Simulation summary

According to PBE0, Mn3O4 [I41/amd] (remark: the highest polar mode's) has a TO phonon frequency at Γ of 611 cm-1.
When CuI (F-43m) is measured, the zone-centre TO phonon is 128 cm⁻¹ (zinc blende, 190 K, Raman). According to RPBE, marshite (copper(I) iodide) has a TO phonon frequency at Γ of 104 cm-1.
Experiment gives LiCl (Fm-3m) a zone-centre TO phonon of 191 cm⁻¹ (infrared reflectivity oscillator fit). At the rVV10 level, rock-salt LiCl [Fm-3m] shows a TO phonon frequency at Γ of 188 cm-1.
Experiment gives CsCl (Pm-3m) a zone-centre TO phonon of 99 cm⁻¹ (infrared reflectivity oscillator fit). According to PBE0, α-cesium chloride [#221] has a TO phonon frequency at Γ of 81.2 cm-1.
Measurements on CdO (Fm-3m) find a zone-centre TO phonon of 262 cm⁻¹. At the BEEF-vdW level, rock-salt cadmium oxide shows a TO phonon frequency at Γ of 228 cm-1.
At the PBE+U level, monoclinic perovskite bismuth manganite [#15] (remark: the highest polar mode's) shows a TO phonon frequency at Γ of 555 cm-1.
At the B3LYP level, scheelite SrWO4 [I41/a] (remark: the highest polar mode's) shows a TO phonon frequency at Γ of 801 cm-1.
Experiment gives RbF (Fm-3m) a zone-centre TO phonon of 154 cm⁻¹ (table mostly at 300 K). According to revPBE+D3, rock-salt rubidium fluoride [#225] has a TO phonon frequency at Γ of 136 cm-1.
At the PBE+D3 level, MnWO4 [P2/c] (remark: D3 may have made this false; the highest polar mode's) shows a TO phonon frequency at Γ of 782 cm-1.
At the BLYP level, TbMnO3 [Pnma] (remark: the highest polar mode's) shows a TO phonon frequency at Γ of 532 cm-1.
Experiment gives LiH (Fm-3m) a zone-centre TO phonon of 583.97 cm⁻¹. According to GGA-PBE, B1 lithium hydride has a TO phonon frequency at Γ of 584 cm-1.
According to r2SCANh, cubic potassium tantalate (remark: the highest polar mode's) has a TO phonon frequency at Γ of 536 cm-1.
In the lab, CdSe (P63mc) shows a zone-centre TO phonon of 20.6 meV, or 166 cm⁻¹ (300 K). According to B3LYP, hexagonal cadmium selenide (remark: the highest polar mode's) has a TO phonon frequency at Γ of 154 cm-1.
At the B3LYP level, thulium phosphate [#141] (remark: the highest polar mode's) shows a TO phonon frequency at Γ of 1053 cm-1.
Experiment gives ZnTe (F-43m) a zone-centre TO phonon of 179 cm⁻¹ (zincblende, 298 K, Raman scattering). According to SCAN, zinc telluride has a TO phonon frequency at Γ of 178 cm-1.
According to PBE0, zircon-type lutetium orthovanadate [#141] (remark: the highest polar mode's) has a TO phonon frequency at Γ of 833 cm-1.